1. Si vacancy near the Al2O3/Si(001) interface, 4.6 Å into the Si from interface 2, the lower (001) face of Si against Al2O3, at a site bonded to 4 Si: HSE06 (remark: one site in one model; a nearby site is lower; a lower state of another sort isn't counted; not converged with the cell's size; this method missed its lab check) transition level above valence band of Si (-1/-2) 0.86 eV, transition level below conduction band of Si (-1/-2) 0.27 eV, transition level above valence band of amorphous Al2O3 (-1/-2) 4.27 eV, transition level below conduction band of amorphous Al2O3 (-1/-2) 1.17 eV
2. N on Si's site near the interface of nitrided SiO2 on Si(001), 2.6 Å into the Si from interface 1: HISS (remark: one site in one model; includes a wider rearrangement of the stack; its rebonding leaves an atom further out short of a bond; the same calculation in HSE06 missed its lab check) transition level above valence band of Si (+1/0) 0.28 eV
3. Pt-for-Si substitution near the Si4O5N2/Si(001) interface, 3.4 Å into the Si from interface 1: HSE06 (remark: one site in one model; one charge is only metastable) transition level above valence band of Si (+2/+1) -0.26 eV, transition level above valence band of Si (-1/-2) 1.27 eV
4. silicon vacancy near the interface of Hf0.5Zr0.5O2/SiO2 on the (001) surface of Si, 7.2 Å into the Si from interface 1, the upper (001) face of Si against SiO2, at a site bonded to 4 Si: r2SCAN (remark: one site in one model; the defect moves or rebonds away from this site; the same calculation in HSE06 missed its lab check) transition level above valence band of Si (-1/-2) 0.57 eV
5. Si vacancy containing added H near the interface of HfO2 with the (001) face of Si, 3.1 Å into the Si from interface 1, the upper (001) face of Si against HfO2: TASK (remark: one site in one model; the passivant doesn't stay bonded at the defect; includes a wider rearrangement of the stack; the defect moves or rebonds away from this site; its depth differs with its charge; the same calculation in HSE06 missed its lab check) transition level above valence band of Si (+2/+1) 0.58 eV, transition level above valence band of Si (+2/0) 0.37 eV, transition level above valence band of Si (+1/-1) 0.39 eV
6. interstitial O near the interface of Si2N2O on Si(001), 4.4 Å into the amorphous Si2N2O from interface 1, bonded to 2 Si at charge 0, bonded to 3 Si at charge -2: HSE06 (remark: one site in one model; one charge is only metastable; includes a wider rearrangement of the stack; this method missed its lab check) transition level above valence band of Si (0/-1) 2.68 eV, transition level below conduction band of Si (0/-1) -1.56 eV, transition level above valence band of amorphous Si2N2O (0/-1) 4.34 eV, transition level below conduction band of amorphous Si2N2O (0/-1) 0.67 eV
7. complex of one nitrogen vacancy and 2 hydrogen atoms near the interface of Si3N4 on Si(001), 2.1 Å into the amorphous Si3N4 from interface 1: r2SCAN (remark: one site in one model; one charge is only metastable; the passivant doesn't stay bonded at the defect; the same calculation in HSE06 missed its lab check) transition level above valence band of Si (+2/+1) -1.05 eV
8. interstitial Si near the interface of HfO2/SiO2 on Si(001), 2.2 Å into the amorphous SiO2 from interface 2, the first interface of SiO2 with HfO2, bonded to 4 O at charge +2, bonded to 2 O at charge 0: r2SCAN (remark: one site in one model; includes a wider rearrangement of the stack; the defect moves or rebonds away from this site; not converged with the cell's size; its depth differs with its charge; the same calculation in HSE06 missed its lab check) transition level above valence band of Si (+2/0) 0.54 eV